Simulation summary

DFT-r2SCAN gives a neutral Nb vacancy in Nb6AlGa [Pm-3] (32-atom cell) a mean outward NN displacement Δr around the defect of 0.011 Å and a displacement d_max of the most displaced host atom of 0.233 Å.
r2SCAN+rVV10 gives a germanium substitutional on oxygen (2-fold site) in copper metasilicate [No. 51] (1 in every 24 substituted) (remark: not the ground state) a total magnetic moment per cell of 8 μ_B and a largest atomic spin magnetic moment of 0.717 μ_B.
PET-OMat-S (machine-learned potential) gives Al3InPAsSb2 [No. 38] a bulk modulus B of 54 GPa.
DFT-r2SCAN gives Ru2PN3 [No. 6] a cell volume per atom of 10.4 Å3/atom.
DFT-r2SCAN predicts that a (100)-cut slab of Sr2NiO3Cl (film thickness ~8 Å) has an electron affinity of 4.85 eV.
r2SCAN+D3(BJ)-ATM gives a neutral phosphorus-on-indium antisite in InAl4P4Sb [No. 160] (relative to the pure elements, supercell of 40 atoms) a ΔEf of 2.28 eV.
DFT-r2SCAN gives a (100) slab of MgHf2Ni2 [No. 127] (10.8 Å thin film) a calculated band gap of 0.00 eV.
DFT-HSE06 predicts that CaYSe2 [No. 123] has a density of states N(E) averaged over approximately EF ± 0.4 eV of 0.267 states/eV per atom, a Hill shear modulus of 42.95 GPa, a polycrystalline Young's modulus (Hill) of 106.4 GPa, an elastic stiffness coefficient c11 of 120.5 GPa, an elastic stiffness coefficient c12 of 65.78 GPa and an elastic stiffness coefficient c13 of 18.96 GPa.
DFT (LDA) predicts that TiZn6 [No. 166] has a density of states N(E) averaged over approximately EF ± 0.4 eV of 0.443 states/eV per atom.
DFT-r2SCAN predicts that Ba2CaMnO6 [Fm-3m] has a density of states N(E) averaged over approximately EF ± 0.4 eV of 0.927 states/eV per atom, a spin polarization near the Fermi level of 22.95 % and a largest atomic spin magnetic moment of 1.967 μ_B.
MS-B86bl predicts that a cadmium substitutional on magnesium in Ba3Mg2Al7 [No. 12] (1 in every 6 substituted) has a density of states N(E) averaged over approximately EF ± 0.4 eV of 0.421 states/eV per atom.
vdW-DF-cx gives Y4CTe2 [C2/m] (remark: doubtful: the average over energy may be far from the value at the Fermi level itself, and can even change the other way) a density of states N(E) averaged over approximately EF ± 0.2 eV of 0.649 states/eV per atom.
PBEsol+DMFT gives VFeSb [P63/mmc] a highest long-lived on-site d-electron moment in the paramagnetic (PM) phase of 0.910 μ_B, an instantaneous d-shell moment (maximum over sites) of 2.127 μ_B and a quasiparticle mass renormalisation of 1.951.
DFT-PBEsol gives Ti10PdPt [No. 12] a mass per unit volume of 6.774 g/cc, a ⟨dNN⟩ of 2.703 Å, a unit-cell edge length a of 8.703 Å, a lattice constant b of 6.461 Å, a lattice constant c of 7.140 Å and a cell angle beta (conventional cell) of 107.7 °.
HSEsol predicts that Ti2PtCuAl2 [P-6m2] has a density of states N(E) averaged over approximately EF ± 0.4 eV of 0.552 states/eV per atom.
DFT-PBEsol gives a (001) slab of rock-salt cerium antimonide (12.5 Å thin film) a surface energy of 0.68 J/m2.
r2SCAN+SOC gives V5S4 [No. 87] a density of states N(E) averaged over approximately EF ± 0.4 eV of 0.595 states/eV per atom.
DFT-PBEsol gives CsGeSbBr6 [No. 149] a bulk modulus B of 12 GPa.
MACE-MPA-0 (machine-learned potential) gives Cu2HgSnSe2S2 [No. 42] a speed of sound (shear waves, polycrystal) of 1.750 km/s and a ΘD (elastic) of 204.0 K.
DFT-HSE06 predicts that a neutral missing fluorine atom (3-fold site) in BaLaF5 [No. 15] (relative to the pure elements, supercell of 28 atoms) has a ΔEf of 6.57 eV.
DFT (LDA) predicts that Au4Cu [No. 12] has a density of states N(E) averaged over approximately EF ± 0.4 eV of 0.283 states/eV per atom.
DFT-PBEsol predicts that MgSn4Te5 [No. 166] has an elastic stiffness coefficient c44 of 38.22 GPa, a Poisson's ratio (Voigt–Reuss–Hill average) of 0.267, a polycrystalline longitudinal sound velocity of 3.626 km/s, a speed of sound (shear waves, polycrystal) of 2.045 km/s and a ΘD (elastic) of 217.5 K.
r2SCAN+SOC predicts that SnSi3C [No. 44] has an E_f of 0.37 eV atom⁻¹.
DFT-r2SCAN predicts that an iron substitutional on platinum in Ca2Pt3Sn [No. 166] (1 in every 12 substituted) has a density of states N(E) averaged over approximately EF ± 0.4 eV of 0.453 states/eV per atom, a spin polarization near the Fermi level of -8.67 %, a total magnetic moment per cell of 2.773 μ_B and a largest atomic spin magnetic moment of 2.987 μ_B.
HSE03 predicts that BaAg2HfSe4 [I222] has a calculated lowest direct bandgap of 1.839 eV.
v2-sregTM predicts that ScNbFeSi2 [No. 12] has a density of states N(E) averaged over approximately EF ± 0.4 eV of 0.747 states/eV per atom.
DFT-PBEsol predicts that a silicon substitutional on oxygen (next to 1 Mg and 2 Mo) in wolframite-type magnesium molybdate (1 in every 16 substituted) (remark: doubtful: the cell isn't fully relaxed) has a total magnetic moment per cell of 0.001 μ_B and a largest atomic spin magnetic moment of 0.330 μ_B.
DFT-PBEsol predicts that a (110)-cut slab of Cr3Pd2 (~8 Å thick, outermost Cr replaced by V) has a density of states N(E) averaged over approximately EF ± 0.2 eV of 0.982 states/eV per atom.
PET-OMat-S (machine-learned potential) predicts that Sr2MgV2O8 [R-3m] has a cell volume per atom of 14.0 Å3/atom.
r2SCAN+rVV10 predicts that a neutral missing nitrogen atom (site 2 of 8) in Sc3GaAl4N8 [No. 8] (32 atoms/cell) (remark: doubtful) has a total magnetic moment per cell of 0.500 μ_B and a largest atomic spin magnetic moment of 0.053 μ_B.
MS-PBEl predicts that a neutral nitrogen self-interstitial in Hf4ZnN2 [No. 11] (28 atoms/cell) has a density of states N(E) averaged over approximately EF ± 0.4 eV of 0.288 states/eV per atom.
GAM gives Sc5Bi3SbTe [No. 8] a calculated band gap of 0.00 eV.